- amorphous oxide with a metal composition of In:Ga:Zn = 1:3:2, O atom (bonded to 1 In, 2 Ga and 1 Zn; 2.74 Å from the defect) at interstitial H (charge -1; as a hydroxyl; nearest metals Zn at 2.4 Å, Zn at 2.5 Å, Ga at 2.5 Å, Zn at 2.8 Å and In at 3.1 Å): LAK on r2SCAN geometries (remark: such values missed their lab check; a learned potential made the glass; metals trap two of the electrons, and in HSE06 such forms are almost never as stable as charge +1; includes a lasting rearrangement of the glass) quadrupole coupling C_Q of ¹⁷O -2.71 MHz
- amorphous indium zinc oxide with an atomic In:Zn ratio of 5:1, O atom (bonded to 3 In and 1 Zn; 2.85 Å from the defect) at an O vacancy holding two H (charge 0; as two H on metals; the missing O was bonded to 4 In and 1 Zn; nearest metals Zn at 1.7 Å, In at 2.4 Å, In at 2.6 Å, In at 2.7 Å and In at 2.7 Å): DFT (r2SCAN) (remark: such values missed their lab check; a learned potential made the glass; the sign means little, as η is near 1) quadrupole coupling C_Q of ¹⁷O 2.11 MHz, field-gradient asymmetry η 0.95
- amorphous In-Ga-Zn oxide (In:Ga:Zn = 2:2:1), O atom (bonded to 1 In and 2 Ga; 3.50 Å from the defect) at interstitial H (charge +1; as a hydroxyl; nearest metals Ga at 2.3 Å, Zn at 2.6 Å, Ga at 2.9 Å, In at 3.1 Å and Ga at 3.2 Å): DFT (r2SCAN) (remark: such values missed their lab check; a learned potential made the glass; includes a lasting rearrangement of the glass) quadrupole coupling C_Q of ¹⁷O 5.72 MHz, field-gradient asymmetry η 0.18
- amorphous InGaZnO4 of low density (5.24 g/cm³), O atom (bonded to 1 In, 1 Ga and 1 Zn at 1.84 to 2.12 Å), defect-free, quenched sample 1: LAK on r2SCAN geometries (remark: such values missed their lab check; a learned potential made the glass; the sign means little, as η is near 1) quadrupole coupling C_Q of ¹⁷O -3.91 MHz
- amorphous indium gallium oxide with an atomic In:Ga ratio of 3:1, O atom (bonded to 3 In and 1 Ga; 2.81 Å from the defect) at an O vacancy holding one H (charge +1; as H on metal; the missing O was bonded to 1 In and 2 Ga; nearest metals Ga at 1.8 Å, Ga at 2.2 Å, In at 2.3 Å, In at 3.2 Å and Ga at 3.2 Å): DFT (r2SCAN) (remark: such values missed their lab check; a learned potential made the glass; the sign means little, as η is near 1) quadrupole coupling C_Q of ¹⁷O 2.30 MHz, field-gradient asymmetry η 0.91
- amorphous-phase Ga2O3, O atom (bonded to 3 Ga; 2.97 Å from the defect) at an O vacancy holding one H (charge -1; as H on metal; the missing O was bonded to 3 Ga; nearest metals Ga at 1.6 Å, Ga at 1.6 Å, Ga at 2.1 Å, Ga at 3.3 Å and Ga at 3.4 Å): HSE06 on r2SCAN geometries (remark: such values missed their lab check; a learned potential made the glass; metals trap two of the electrons, and in HSE06 such forms are almost never as stable as charge +1) quadrupole coupling C_Q of ¹⁷O 5.89 MHz
- amorphous indium gallium oxide with an atomic In:Ga ratio of 1:5, O atom (bonded to 1 In and 2 Ga at 1.84 to 2.17 Å), melt-quench model no. 1, without defects: HSE06 on r2SCAN geometries (remark: such values missed their lab check; a learned potential made the glass) quadrupole coupling C_Q of ¹⁷O 5.89 MHz
- amorphous oxide with a metal composition of In:Ga:Zn = 3:1:1, O atom (bonded to 4 In; 3.29 Å from the defect) at an O vacancy (charge 0; the missing O was bonded to 2 In and 1 Zn; nearest metals In at 1.3 Å, In at 2.2 Å, Zn at 2.8 Å, Ga at 3.2 Å and In at 3.5 Å): HSE06 on r2SCAN geometries (remark: such values missed their lab check; a learned potential made the glass; includes a lasting rearrangement of the glass) quadrupole coupling C_Q of ¹⁷O 2.78 MHz